Calculated properties

DFT-r2SCAN predicts that Ti3Co2Zn3 (R-3m) has a formation energy of -0.2 eV/atom. r2SCAN+rVV10 predicts that CaAs2O6 (P-31m) has a bulk modulus of 138 GPa. In the lab, Ag2SiO3 (P212121) shows a density of 6070 kg/m³ (orthorhombic). DFT-r2SCAN gives Ag2SiO3 (P212121) a density of 6.01 g/cm³, an energy above competing phases of 13 meV/atom and a cohesive energy of 4.73 eV/atom. DFT-r2SCAN gives PrIrSb (Pnma) a width of the hyperbolic range of photon energy of 0.00 eV, a chroma C* of 3, a lightness L* of 69.8, a redness a* of 3, a yellowness b* of -1 and a least plasma energy over polarisations of 2.69 eV.